trigonal RuIr (space group P-3m1, trigonal) was studied in DFT (PBE), where its D(E) averaged from about 0.2 eV below to about 0.2 eV above E_F equals 0.852 states/eV per atom.
body-centered cubic V was studied in DFT (PBE), where its D(E) averaged from about 0.2 eV below to about 0.2 eV above E_F equals 1.789 states/eV per atom and its ⟨v_F⟩ equals 3.912 10⁵ m/s.